crystal	symmetry	system	theory	result
SiPCl	P1	-	PBEsol+D3(BJ)	direction-averaged hole mass m$_h$ (harmonic mean) 0.369 mₑ
antifluorite dilithium oxide	-	-	PBEsol	direction-averaged hole mass m$_h$ (harmonic mean) 1.300 mₑ
PbBi$_2$TiO$_6$	R3	-1% biaxial strain in the (0001) plane	PBEsol	direction-averaged hole mass m$_h$ (harmonic mean) 1.051 mₑ; energy difference ΔE with respect to the unstrained lattice 1.655 meV atom⁻¹; half-trace of the in-plane stress tensor (compression negative) -1.686 GPa
SnGeSi10	Cm	-	PBE	direction-averaged hole mass m$_h$ (harmonic mean) 0.199 mₑ
Ba$_3$La$_2$S$_6$	I4/mmm	-	PBEsol	direction-averaged hole mass m$_h$ (harmonic mean) 0.710 mₑ
β-MgCl2	P-3m1	-	PBEsol+D3(BJ)	direction-averaged hole mass m$_h$ (harmonic mean) 0.943 mₑ
ordered Hf$_{0.2}$Zr$_{0.8}$O$_2$	I4/mmm	-2.25% biaxial strain in the (001) plane, other dimensions held	SCAN	direction-averaged hole mass m$_h$ (harmonic mean) 0.723 mₑ
Ge$_2$Sc$_2$Te$_5$	P$\bar{3}$m1	-	optB86b-vdW	direction-averaged hole mass m$_h$ (harmonic mean) 0.796 mₑ